Task: estimate the DFT (LDA) result for perovskite SrTiO3 ((111) film at +3% biaxial strain, space group Cc, pseudocubic axes a ≤ b ≤ c) (remark: the same calculation in PBEsol on the r2SCAN+rVV10 structure missed its lab check).
Answer: ion-clamped dielectric constant in the a direction 5.91, optical dielectric constant along the b axis 6.08 and ε∞ along c 6.05